Relaxed structures from a DFT study of these cases:
- an O vacancy with 2 Al in place of 2 Hf beside it near the interface of amorphous HfO2 on amorphous SiO2
- an O vacancy near the interface of amorphous HfO2 on amorphous SiO2

They can include metastable forms and reference structures, such as a clean host or a free molecule. Learned potentials proposed many of the starting structures, and made any amorphous part.

A periodic cell (Al2Hf38O149Si35), relaxed in r2SCAN:
224
Lattice="11 0 0 0 11 0 0 0 24.3671" pbc="T T T"
O 6.998 3.638 0.136
Si 8.021 2.362 0.21
Hf 8.012 7.335 0.164
Hf 3.202 10.773 0.296
O 0.715 8.643 0.408
O 1.145 3.272 0.558
Hf 4.32 7.656 0.908
O 7.085 1.2 0.951
O 9.337 2.804 1.083
Hf 10.608 4.693 1.13
Hf 10.774 10.254 1.168
O 1.488 0.312 1.291
O 6.245 8.043 1.28
O 9.041 8.722 1.397
O 8.719 5.817 1.468
Hf 7.296 10.056 1.519
O 3.96 0.866 1.894
O 9.171 0.176 2.023
O 3.291 9.273 1.979
Hf 2.28 2.215 2.091
O 0.639 6 2.237
O 4.407 3.348 2.381
O 3.507 6.749 2.501
Hf 5.765 1.913 2.637
O 0.271 9.16 2.924
O 5.835 10.718 2.916
O 7.486 2.967 3.012
O 0.404 1.875 3.105
Hf 9.351 1.92 3.133
O 2.068 3.956 3.117
O 9.91 4.16 3.221
Hf 7.93 4.971 3.238
Hf 1.755 7.742 3.261
O 7.617 9.159 3.346
Hf 9.428 8.319 3.44
Hf 3.948 4.981 3.537
Hf 3.769 10.505 3.575
O 6.022 5.468 3.651
O 2.639 1.112 3.981
Hf 0.523 5.054 4.222
O 8.418 6.69 4.308
O 8.253 0.594 4.378
O 0.014 7.159 4.403
O 5.42 1.595 4.567
O 2.276 6.081 4.649
O 2.805 8.822 4.609
Hf 6.729 10.136 4.877
Hf 1.152 1.883 5.131
O 10.052 2.242 5.21
O 4.017 3.909 5.265
O 9.359 9.1 5.342
O 4.729 10.194 5.32
O 7.763 4.445 5.421
O 1.411 3.824 5.619
O 4.554 6.35 5.645
O 6.221 8.208 5.556
Hf 6.618 6.217 5.7
O 0.384 0.095 5.785
O 10.319 5.292 5.941
Hf 9.284 0.31 6.111
Hf 4.505 2.189 6.241
Hf 9.947 7.285 6.217
Hf 4.227 8.357 6.229
Hf 9.224 3.643 6.539
Hf 2.88 5.167 6.532
O 2.533 1.544 6.688
O 7.375 10.666 6.71
O 8.172 6.786 7.053
O 0.553 8.126 7.09
O 8.522 1.853 7.177
O 6.038 2.9 7.334
Hf 0.911 10.132 7.438
O 4.936 0.64 7.609
O 3.401 6.912 7.66
O 2.81 9.514 7.779
O 0.23 3.047 7.903
O 3.556 3.689 7.863
O 1.318 5.559 7.87
O 9.929 10.411 7.88
O 6.015 5.731 8.014
O 5.098 8.75 8.088
Hf 6.931 1.083 8.229
O 9.002 4.299 8.418
Hf 2.015 2.274 8.619
Hf 1.707 7.389 8.712
O 1.082 0.5 8.93
Hf 5.387 3.972 9.034
Hf 8.01 6.078 8.991
Hf 4.267 10.474 9.006
Hf 0.004 4.59 9.204
O 10.011 6.565 9.171
Hf 5.003 7.2 9.35
O 0.575 8.944 9.633
O 6.241 10.535 9.568
O 8.549 1.116 9.651
O 3.617 1.538 9.761
O 6.305 2.348 9.783
O 7.009 7.617 9.752
Hf 10.208 10.915 9.895
O 7.084 4.671 10.146
O 4.218 5.336 10.146
O 1.474 3.455 10.198
O 3.148 7.655 10.184
O 1.189 6.159 10.417
Hf 8.143 2.927 10.628
O 9.221 9.306 10.752
O 9.957 3.846 10.88
Hf 10.536 7.647 10.887
Hf 7.185 9.382 10.943
Al 2.888 6.117 11.166
O 5.193 8.459 11.168
O 3.707 10.509 11.184
O 10.656 1.153 11.267
Al 3.819 1.29 11.514
O 8.919 6.683 11.69
Hf 0.453 2.842 11.96
Si 4.16 9.277 12.147
O 7.262 10.914 12.127
O 2.401 1.899 12.354
O 7.654 2.485 12.429
O 5.191 1.547 12.514
O 0.483 7.521 12.586
O 3.413 6.02 12.82
Si 6.723 1.228 12.903
O 7.236 8.236 12.869
O 2.931 8.652 12.997
Si 8.361 7.051 13.146
O 0.701 4.354 13.26
O 5.155 9.762 13.357
O 0.323 1.819 13.749
Si 1.841 1.411 13.853
O 7.661 5.842 13.942
Si 6.133 8.675 14.049
O 2.146 10.853 13.974
Si 0.039 7.52 14.134
O 9.435 7.807 14.094
Si 4.209 6.093 14.21
O 5.336 7.301 14.255
Si 2.312 9.32 14.363
O 7.003 0.964 14.493
O 4.876 4.634 14.507
O 9.474 4.145 14.666
Si 0.055 4.585 14.707
O 0.901 8.7 14.819
O 2.697 2.197 14.952
O 0.242 6.178 14.983
Si 8.172 4.923 15.188
O 6.989 9.396 15.207
O 3.423 6.437 15.619
O 3.316 9.214 15.628
Si 7.42 10.933 15.65
O 7.013 3.948 15.75
Si 5.402 3.971 15.9
O 0.613 3.889 16.049
O 8.969 0.073 16.149
O 4.877 2.481 16.237
Si 3.352 1.994 16.402
O 8.604 5.906 16.401
O 3.199 0.479 16.883
O 0.207 1.369 16.886
O 6.553 0.24 16.977
O 4.793 4.833 17.142
Si 4.174 6.333 17.07
Si 3.293 9.911 17.087
Si 0.846 2.847 17.242
O 5.511 7.241 17.28
Si 9.837 0.649 17.402
O 2.447 2.803 17.473
O 4.654 9.638 17.873
Si 8.786 5.802 17.992
O 2.188 9.243 18.061
Si 6.068 10.311 18.182
O 9.029 1.768 18.275
O 3.161 6.763 18.252
O 10.134 6.553 18.441
O 8.73 4.287 18.51
O 7.025 9.034 18.47
O 10.144 10.485 18.496
O 0.157 3.302 18.638
Si 6.397 7.537 18.608
O 7.589 6.509 18.755
Si 9.61 3.071 19.054
Si 2.494 8.003 19.073
O 5.926 0.208 19.499
O 1.135 7.5 19.694
Si 10.585 7.201 19.843
O 5.622 7.308 20.001
Si 9.801 10.183 20.055
O 9.824 8.581 20.232
O 3.389 8.477 20.363
O 8.352 10.744 20.501
Si 6.932 0.472 20.715
O 9.513 2.933 20.672
O 7.08 2.064 20.854
O 10.888 10.921 21.032
O 10.363 6.144 21.062
Si 4.538 7.627 21.134
Si 8.232 2.858 21.652
O 3.851 6.279 21.718
O 7.68 4.319 22.052
O 6.224 10.933 22.058
O 5.312 8.461 22.319
Si 0.386 0.325 22.515
O 0.992 7.503 22.495
O 0.961 1.86 22.561
Si 10.611 6.581 22.606
O 2.525 4.123 22.802
O 5.109 4.225 22.77
Si 3.793 5.168 22.911
O 1.683 10.28 22.878
O 8.508 2.055 23.052
O 9.37 7.438 23.141
Si 6.045 9.709 23.064
Si 6.603 4.604 23.237
Si 1.563 8.665 23.429
Si 1.904 2.798 23.514
O 10.768 5.352 23.657
O 6.701 6.133 23.671
O 10.366 10.987 23.697
O 7.44 9.336 23.814
O 3.123 8.644 23.873
O 3.034 1.802 24.143
O 3.85 5.982 24.304
O 5.163 10.215 24.348

A periodic cell (Al2Hf38O149Si35, charge -2), relaxed in r2SCAN:
224
Lattice="11 0 0 0 11 0 0 0 24.3671" pbc="T T T"
O 7.031 3.641 0.113
Si 8.043 2.357 0.211
Hf 8.043 7.313 0.176
Hf 3.237 10.783 0.275
O 0.749 8.649 0.382
O 1.21 3.239 0.534
O 7.098 1.198 0.923
Hf 4.337 7.65 0.912
O 9.369 2.788 1.065
Hf 10.633 4.666 1.131
Hf 10.803 10.26 1.149
O 1.513 0.328 1.231
O 6.268 8.013 1.248
O 8.75 5.778 1.428
O 9.08 8.714 1.359
Hf 7.326 10.069 1.499
O 3.967 0.873 1.873
O 3.327 9.273 1.942
O 9.188 0.171 1.982
Hf 2.291 2.22 2.131
O 0.64 5.998 2.211
O 4.385 3.333 2.398
O 3.526 6.743 2.495
Hf 5.769 1.912 2.655
O 0.298 9.175 2.886
O 5.862 10.72 2.885
O 7.51 2.942 2.987
O 0.415 1.832 3.096
Hf 9.364 1.901 3.143
O 2.046 3.958 3.111
O 9.943 4.13 3.197
Hf 1.768 7.741 3.244
Hf 7.959 4.953 3.259
O 7.644 9.152 3.287
Hf 9.453 8.322 3.409
Hf 3.965 4.981 3.592
O 6.039 5.401 3.635
Hf 3.786 10.502 3.558
O 2.636 1.093 3.985
Hf 0.523 5.062 4.222
O 8.493 6.677 4.232
O 8.269 0.574 4.345
O 0.049 7.186 4.379
O 5.388 1.591 4.549
O 2.272 6.085 4.64
O 2.794 8.848 4.554
Hf 6.752 10.067 4.867
Hf 1.153 1.854 5.156
O 10.062 2.223 5.203
O 3.938 3.861 5.262
O 9.345 9.111 5.294
O 4.762 10.146 5.256
O 7.849 4.438 5.389
O 6.227 8.107 5.388
O 1.374 3.815 5.614
O 4.542 6.25 5.596
Hf 6.626 6.142 5.738
O 0.368 0.082 5.829
O 10.334 5.32 5.93
Hf 9.257 0.311 6.117
Hf 4.264 8.28 6.143
Hf 9.962 7.308 6.182
Hf 4.502 2.155 6.275
Hf 9.304 3.626 6.59
Hf 2.854 5.151 6.559
O 2.496 1.532 6.719
O 7.371 10.658 6.672
O 8.191 6.858 6.997
O 8.485 1.869 7.148
O 0.513 8.126 7.112
O 6 2.951 7.305
O 4.962 0.628 7.545
Hf 0.846 10.132 7.522
O 3.411 6.919 7.654
O 6.103 5.686 7.822
O 5.181 8.838 7.78
O 0.178 3.103 7.889
O 3.518 3.694 7.88
O 1.305 5.583 7.902
O 2.699 9.434 7.908
O 9.846 10.391 7.888
Hf 6.851 1.128 8.209
O 8.961 4.333 8.428
Hf 2.006 2.248 8.651
Hf 1.722 7.425 8.74
Hf 7.948 6.137 8.918
O 0.928 0.561 8.95
Hf 5.354 4.127 9.013
Hf 4.27 10.316 8.979
Hf 10.971 4.622 9.238
O 9.938 6.567 9.216
Hf 4.946 7.441 9.338
O 0.502 8.957 9.627
O 6.297 10.616 9.559
O 8.534 1.248 9.655
O 6.975 7.692 9.679
O 3.521 1.452 9.77
O 6.233 2.449 9.75
Hf 10.074 10.951 9.914
O 7.044 4.782 10.146
O 1.419 3.427 10.21
O 4.136 5.325 10.165
O 3.062 7.66 10.277
O 1.121 6.161 10.45
Hf 8.044 3.017 10.621
O 9.119 9.312 10.742
O 9.921 3.804 10.893
Hf 10.485 7.678 10.89
Hf 7.063 9.378 10.935
Al 2.867 6.105 11.185
O 3.774 10.414 11.22
O 10.639 1.05 11.364
O 5.222 8.25 11.434
Al 3.789 1.201 11.499
O 8.914 6.715 11.781
Hf 0.406 2.78 11.94
O 7.212 10.92 12.139
Si 4.166 9.199 12.221
O 2.36 1.802 12.352
O 7.58 2.514 12.424
O 5.135 1.544 12.523
O 0.432 7.63 12.609
Si 6.674 1.237 12.89
O 3.38 6.02 12.864
O 7.269 8.298 12.977
O 2.91 8.639 13.086
O 0.712 4.326 13.21
Si 8.357 7.096 13.225
O 5.115 9.774 13.45
O 0.307 1.848 13.805
Si 1.813 1.392 13.866
O 7.644 5.872 14.002
Si 6.121 8.695 14.103
O 2.054 10.834 14.08
Si 4.204 6.11 14.226
Si 0.034 7.524 14.16
O 9.432 7.8 14.215
O 5.335 7.309 14.319
Si 2.289 9.306 14.432
O 6.967 0.988 14.495
O 4.883 4.653 14.533
O 9.465 4.13 14.606
Si 0.055 4.555 14.645
O 2.715 2.178 14.94
O 0.262 6.139 14.933
O 0.908 8.647 14.924
Si 8.187 4.906 15.185
O 6.949 9.425 15.289
O 3.415 6.437 15.646
O 3.312 9.227 15.692
Si 7.388 10.972 15.657
O 7.026 3.943 15.772
Si 5.415 3.992 15.917
O 0.586 3.875 16.014
O 8.947 0.112 16.145
O 4.872 2.51 16.263
Si 3.351 2.011 16.398
O 8.679 5.835 16.419
O 3.208 0.512 16.935
O 0.207 1.37 16.897
O 6.55 0.303 17.005
Si 4.191 6.357 17.077
Si 3.296 9.943 17.131
Si 0.834 2.86 17.216
O 4.829 4.865 17.168
O 5.523 7.279 17.274
Si 9.826 0.663 17.395
O 2.435 2.836 17.452
O 4.661 9.667 17.91
Si 8.816 5.793 18.009
O 2.196 9.281 18.119
Si 6.074 10.351 18.194
O 9.033 1.788 18.277
O 3.186 6.791 18.267
O 10.174 6.528 18.454
O 7.037 9.075 18.47
O 10.126 10.487 18.479
O 0.149 3.335 18.611
O 8.709 4.304 18.601
Si 6.418 7.574 18.592
O 7.629 6.567 18.716
Si 9.62 3.08 19.069
Si 2.516 8.02 19.099
O 5.934 0.231 19.522
O 1.159 7.503 19.712
Si 10.61 7.193 19.853
O 5.648 7.316 19.983
Si 9.813 10.18 20.043
O 9.84 8.576 20.215
O 3.416 8.482 20.385
O 8.366 10.735 20.502
Si 6.955 0.478 20.729
O 9.563 2.907 20.684
O 7.121 2.069 20.848
O 10.911 10.921 20.998
O 10.386 6.135 21.065
Si 4.576 7.624 21.134
Si 8.275 2.852 21.658
O 3.894 6.268 21.699
O 7.723 4.316 22.035
O 6.249 10.943 22.069
O 5.36 8.464 22.297
Si 0.415 0.311 22.49
O 0.983 1.85 22.533
O 1.024 7.479 22.49
Si 10.643 6.559 22.617
O 5.148 4.22 22.745
O 2.565 4.107 22.773
O 1.706 10.26 22.828
Si 3.827 5.156 22.898
O 8.534 2.044 23.049
O 9.401 7.416 23.141
Si 6.083 9.704 23.065
Si 6.64 4.606 23.218
Si 1.599 8.658 23.408
Si 1.955 2.769 23.486
O 10.806 5.318 23.642
O 6.733 6.138 23.625
O 10.387 10.967 23.657
O 3.16 8.634 23.839
O 7.48 9.329 23.795
O 3.108 1.754 24.018
O 3.876 5.974 24.284
O 5.2 10.202 24.344

A periodic cell (Al2Hf38O149Si35, charge +2), relaxed in HSE06:
224
Lattice="11 0 0 0 11 0 0 0 24.3671" pbc="T T T"
O 6.981 3.672 0.148
Hf 8.037 7.349 0.121
Si 7.974 2.382 0.217
Hf 3.262 10.738 0.246
O 0.729 8.655 0.419
O 1.179 3.26 0.586
Hf 4.351 7.609 0.886
O 7.039 1.245 0.99
O 9.305 2.829 1.083
Hf 10.648 4.671 1.137
Hf 10.79 10.26 1.209
O 1.575 0.232 1.308
O 6.263 8.039 1.272
O 9.049 8.709 1.397
O 8.761 5.822 1.464
Hf 7.288 10.06 1.478
O 3.989 0.851 1.887
O 3.35 9.222 1.942
O 9.105 0.151 1.967
Hf 2.242 2.087 2.056
O 0.705 5.915 2.318
O 4.291 3.364 2.509
O 3.53 6.685 2.491
Hf 5.72 1.934 2.685
O 0.272 9.095 2.925
O 5.859 10.763 2.939
O 0.287 1.606 3.01
O 7.437 3.004 3.011
Hf 9.325 1.905 3.061
O 9.892 4.156 3.231
Hf 7.964 4.966 3.154
Hf 1.763 7.677 3.233
O 7.634 9.174 3.324
O 1.739 3.561 3.423
Hf 9.426 8.295 3.431
Hf 3.768 10.445 3.527
Hf 4.081 5.043 3.644
O 6.055 5.497 3.646
O 2.647 1.033 3.968
Hf 0.485 5.035 4.313
O 8.4 6.667 4.289
O 8.276 0.62 4.362
O 0.035 7.153 4.459
O 2.305 6.003 4.63
O 2.847 8.756 4.556
O 5.48 1.653 4.667
Hf 6.756 10.148 4.824
Hf 1.204 2.054 4.957
O 10.087 2.371 5.208
O 9.375 9.095 5.344
O 4.759 10.19 5.26
O 4.011 3.887 5.351
O 7.683 4.438 5.492
O 6.268 8.236 5.508
O 4.604 6.332 5.609
Hf 6.691 6.274 5.642
O 0.399 0.223 5.655
O 1.375 3.891 5.858
Hf 9.345 0.407 6.037
O 10.265 5.329 5.976
Hf 4.274 8.384 6.187
Hf 4.533 2.164 6.319
Hf 10.002 7.36 6.268
Hf 9.159 3.698 6.547
Hf 2.886 5.227 6.548
O 2.495 1.582 6.687
O 7.463 10.629 6.69
O 8.498 1.876 7.136
O 8.202 6.777 7.099
O 0.538 8.341 7.132
Hf 1.055 10.363 7.285
O 2.869 9.563 7.501
O 4.911 0.564 7.626
O 3.455 6.961 7.642
O 6.024 2.766 7.675
O 3.569 3.733 7.913
O 1.321 5.768 7.862
O 10.064 10.633 7.855
O 5.224 8.778 7.995
Hf 6.935 0.875 8.133
O 6.022 5.743 8.116
O 0.292 3.151 8.263
Hf 2.038 2.405 8.52
O 9.139 4.362 8.471
Hf 1.801 7.668 8.667
O 1.28 0.56 8.93
Hf 7.995 6.027 8.994
Hf 5.346 4.077 9.105
Hf 4.235 10.284 9.054
O 9.977 6.674 9.228
Hf 0.109 4.875 9.278
Hf 5.003 7.315 9.378
O 8.385 1.101 9.606
O 6.223 10.519 9.601
O 3.561 1.542 9.746
O 0.572 9.138 9.692
O 7.025 7.566 9.804
O 3.32 8.451 9.77
Hf 10.292 10.952 9.807
O 7.129 4.217 10.037
O 4.172 5.524 10.109
O 4.66 2.335 10.283
O 1.341 6.473 10.368
O 1.827 3.94 10.458
Hf 8.654 2.832 10.646
O 9.251 9.434 10.728
O 10.485 1.613 10.894
Hf 10.564 7.773 10.918
O 10.178 4.133 10.999
Hf 7.212 9.361 11.004
Al 2.7 5.482 11.167
O 5.228 8.439 11.231
O 3.932 10.65 11.29
O 8.944 6.794 11.706
Al 4.114 1.385 11.772
Hf 0.633 2.955 11.994
O 7.288 10.903 12.129
Si 4.222 9.313 12.189
O 7.875 2.41 12.339
O 2.554 1.94 12.381
O 0.454 7.527 12.616
O 3.35 5.846 12.749
O 5.408 1.623 12.85
O 7.261 8.244 12.911
O 2.967 8.635 12.948
Si 6.954 1.224 12.998
Si 8.399 7.076 13.188
O 0.831 4.29 13.402
O 5.19 9.747 13.428
O 0.363 1.649 13.497
Si 1.888 1.353 13.816
O 7.715 5.837 13.939
O 2.26 10.821 13.918
Si 4.183 6.01 14.127
O 5.304 7.236 14.147
Si 6.131 8.615 14.093
Si 0.052 7.539 14.175
O 9.454 7.827 14.157
Si 2.373 9.286 14.34
O 4.887 4.573 14.419
O 7.374 0.89 14.522
O 9.523 4.135 14.612
Si 0.081 4.596 14.799
O 0.945 8.72 14.805
O 2.562 2.182 14.989
O 0.269 6.189 15.004
Si 8.2 4.871 15.165
O 7.017 9.312 15.244
O 3.416 6.368 15.539
O 3.369 9.173 15.6
O 7.021 3.886 15.654
Si 7.562 10.816 15.699
Si 5.408 3.915 15.815
O 4.848 2.433 16.138
O 0.574 3.892 16.148
O 9.088 10.89 16.256
Si 3.331 1.961 16.392
O 8.65 5.791 16.407
O 3.175 0.439 16.831
O 0.245 1.346 16.906
O 6.633 0.193 16.956
O 4.815 4.792 17.049
Si 4.16 6.276 17.001
Si 3.319 9.878 17.061
O 5.463 7.222 17.236
Si 0.87 2.816 17.304
Si 9.924 0.576 17.471
O 2.476 2.78 17.49
O 4.68 9.652 17.848
Si 8.77 5.719 18.007
O 2.217 9.178 18.004
O 3.138 6.683 18.182
Si 6.113 10.271 18.156
O 9.087 1.695 18.312
O 7.03 8.963 18.43
O 8.759 4.213 18.546
O 10.07 6.526 18.479
Si 6.371 7.481 18.559
O 10.275 10.45 18.58
O 0.194 3.238 18.71
O 7.507 6.391 18.677
Si 2.497 7.932 19.012
Si 9.642 3.006 19.098
O 5.989 0.174 19.466
O 1.136 7.445 19.636
Si 10.595 7.161 19.854
O 5.63 7.275 19.973
Si 9.852 10.14 20.11
O 3.389 8.416 20.299
O 9.86 8.541 20.288
O 8.395 10.71 20.506
Si 6.974 0.441 20.69
O 9.532 2.882 20.715
O 7.101 2.032 20.849
O 10.423 6.104 21.083
Si 4.541 7.598 21.091
O 10.914 10.879 21.106
Si 8.233 2.828 21.663
O 3.858 6.262 21.7
O 6.247 10.9 22.022
O 7.698 4.296 22.059
O 5.305 8.445 22.285
O 1.026 7.509 22.505
Si 0.428 0.326 22.554
O 0.992 1.86 22.58
Si 10.665 6.568 22.611
O 5.129 4.221 22.743
O 2.547 4.108 22.808
Si 3.812 5.154 22.884
O 1.731 10.285 22.918
Si 6.065 9.679 23.015
O 8.466 2.036 23.08
O 9.414 7.411 23.137
Si 6.612 4.611 23.218
Si 1.583 8.664 23.446
Si 1.935 2.795 23.52
O 10.835 5.37 23.702
O 6.721 6.136 23.661
O 10.43 0.018 23.759
O 7.457 9.309 23.782
O 3.147 8.627 23.877
O 3.039 1.79 24.177
O 3.869 5.956 24.283
O 5.217 10.207 24.322

A periodic cell (Al2Hf38O149Si35, charge +1, net moment 1 μB), relaxed in HSE06:
224
Lattice="11 0 0 0 11 0 0 0 24.3671" pbc="T T T"
O 6.983 3.684 0.124
Hf 8.033 7.35 0.139
Si 7.968 2.39 0.21
Hf 3.265 10.751 0.242
O 0.719 8.673 0.413
O 1.172 3.254 0.585
Hf 4.343 7.623 0.887
O 7.025 1.26 0.977
O 9.299 2.829 1.076
Hf 10.633 4.668 1.142
Hf 10.778 10.277 1.214
O 1.568 0.238 1.278
O 6.257 8.037 1.258
O 9.049 8.725 1.387
O 8.754 5.845 1.5
Hf 7.281 10.077 1.475
O 3.974 0.872 1.889
O 3.36 9.245 1.922
O 9.08 0.16 1.95
Hf 2.208 2.071 2.074
O 0.722 5.888 2.296
O 4.297 3.399 2.528
O 3.53 6.704 2.49
Hf 5.707 1.957 2.692
O 0.269 9.106 2.914
O 5.852 10.772 2.926
O 0.264 1.552 3.003
O 7.428 3.026 3.009
Hf 9.317 1.909 3.067
O 9.893 4.146 3.223
Hf 7.967 4.985 3.218
Hf 1.75 7.672 3.236
O 7.62 9.168 3.308
O 1.695 3.516 3.436
Hf 9.42 8.304 3.421
Hf 3.76 10.449 3.526
Hf 4.109 5.082 3.667
O 6.069 5.538 3.67
O 2.613 1.011 3.962
Hf 0.498 5.013 4.305
O 8.43 6.691 4.341
O 8.266 0.624 4.351
O 0.034 7.141 4.413
O 2.835 8.763 4.536
O 2.305 5.996 4.62
O 5.46 1.66 4.656
Hf 6.742 10.144 4.814
Hf 1.205 2.03 5.005
O 10.091 2.363 5.199
O 4.75 10.19 5.249
O 4.018 3.9 5.347
O 9.387 9.117 5.315
O 7.694 4.453 5.481
O 6.258 8.231 5.502
O 4.59 6.34 5.61
O 0.394 0.223 5.748
Hf 6.674 6.28 5.73
O 1.375 3.888 5.86
Hf 9.328 0.395 6.04
O 10.274 5.317 5.951
Hf 9.975 7.335 6.22
Hf 4.256 8.397 6.195
Hf 4.551 2.189 6.34
Hf 9.162 3.691 6.546
Hf 2.887 5.212 6.564
O 2.535 1.628 6.684
O 7.427 10.646 6.666
O 8.506 1.871 7.137
O 8.22 6.801 7.104
O 0.524 8.239 7.12
Hf 0.94 10.255 7.369
O 2.821 9.593 7.522
O 4.921 0.575 7.613
O 3.442 6.971 7.62
O 6.057 2.783 7.668
O 3.595 3.736 7.921
O 1.349 5.724 7.895
O 9.917 10.54 7.861
O 5.209 8.79 7.964
Hf 6.915 0.878 8.135
O 6.058 5.781 8.068
O 0.336 3.127 8.32
O 9.18 4.39 8.426
Hf 2.094 2.348 8.551
Hf 1.812 7.628 8.685
O 1.074 0.577 8.893
Hf 8.018 6.033 9.01
Hf 5.356 4.059 9.14
Hf 4.193 10.324 9.076
Hf 0.127 4.845 9.301
O 9.998 6.658 9.261
Hf 5.027 7.333 9.35
O 8.357 1.15 9.617
O 0.562 9.127 9.617
O 6.215 10.51 9.597
O 3.418 1.312 9.732
Hf 10.202 0.005 9.799
O 7.048 7.593 9.786
O 3.336 8.444 9.762
O 7.197 4.314 10.026
O 4.181 5.556 10.083
O 4.983 2.555 10.434
O 1.363 6.474 10.391
O 1.842 3.94 10.491
Hf 8.604 2.852 10.718
O 9.25 9.441 10.739
Hf 10.569 7.794 10.901
O 10.403 1.604 10.979
O 10.164 4.121 11.016
Hf 7.199 9.362 11.005
Al 2.728 5.471 11.165
O 5.248 8.397 11.251
O 3.949 10.597 11.288
Al 4.104 1.419 11.555
O 8.964 6.799 11.712
Hf 0.638 2.928 11.994
O 7.288 10.905 12.13
Si 4.242 9.288 12.197
O 2.556 1.92 12.322
O 7.762 2.432 12.379
O 0.456 7.567 12.61
O 5.297 1.515 12.828
O 3.379 5.825 12.753
O 7.28 8.239 12.925
Si 6.851 1.204 12.992
O 2.989 8.602 12.963
Si 8.42 7.076 13.191
O 0.833 4.286 13.388
O 5.203 9.715 13.445
O 0.417 1.647 13.523
Si 1.956 1.343 13.774
O 7.74 5.827 13.935
O 2.289 10.805 13.921
Si 4.205 5.991 14.13
Si 6.148 8.593 14.104
O 5.336 7.205 14.171
Si 0.067 7.544 14.169
O 9.466 7.821 14.174
Si 2.393 9.273 14.339
O 4.905 4.555 14.437
O 7.293 0.88 14.523
O 9.538 4.125 14.632
Si 0.099 4.592 14.786
O 0.964 8.713 14.818
O 2.633 2.175 14.953
O 0.287 6.185 14.987
Si 8.218 4.874 15.17
O 7.022 9.296 15.264
O 3.428 6.352 15.539
O 3.382 9.151 15.609
O 7.042 3.897 15.682
Si 7.537 10.816 15.692
Si 5.428 3.91 15.835
O 0.604 3.893 16.137
O 4.881 2.427 16.171
O 9.071 10.915 16.235
Si 3.358 1.949 16.372
O 8.663 5.811 16.404
O 3.193 0.429 16.82
O 0.244 1.344 16.89
O 6.629 0.18 16.972
Si 4.167 6.271 17
O 4.825 4.789 17.065
Si 3.323 9.869 17.058
O 5.472 7.216 17.242
Si 0.884 2.808 17.285
Si 9.916 0.585 17.45
O 2.489 2.76 17.468
O 4.675 9.638 17.863
Si 8.785 5.732 18.002
O 2.213 9.18 18.004
O 3.142 6.686 18.177
Si 6.107 10.261 18.168
O 9.09 1.707 18.301
O 8.788 4.225 18.535
O 10.08 6.546 18.479
O 7.025 8.956 18.455
Si 6.373 7.47 18.568
O 10.263 10.457 18.562
O 0.212 3.228 18.697
O 7.519 6.39 18.684
Si 2.502 7.934 19.009
Si 9.658 3.011 19.087
O 5.978 0.169 19.475
O 1.148 7.439 19.644
Si 10.603 7.171 19.859
O 5.626 7.248 19.977
Si 9.855 10.155 20.098
O 3.399 8.423 20.29
O 9.877 8.557 20.285
O 8.393 10.713 20.493
Si 6.975 0.445 20.688
O 9.539 2.887 20.704
O 7.107 2.036 20.832
O 10.415 6.116 21.085
Si 4.54 7.6 21.091
O 10.911 10.903 21.092
Si 8.236 2.834 21.651
O 3.843 6.274 21.703
O 7.694 4.302 22.032
O 6.257 10.911 22.026
O 5.309 8.457 22.271
Si 0.423 0.334 22.55
O 1.016 7.513 22.51
O 0.986 1.87 22.576
Si 10.653 6.575 22.619
O 5.128 4.236 22.726
O 2.544 4.116 22.813
Si 3.808 5.162 22.887
O 1.724 10.29 22.901
Si 6.069 9.684 23.014
O 8.465 2.046 23.069
O 9.403 7.42 23.141
Si 6.614 4.622 23.198
Si 1.575 8.675 23.444
Si 1.933 2.797 23.523
O 6.731 6.146 23.636
O 10.423 0.023 23.75
O 10.813 5.369 23.7
O 7.457 9.313 23.78
O 3.142 8.634 23.865
O 3.046 1.789 24.151
O 3.873 5.963 24.283
O 5.218 10.214 24.314
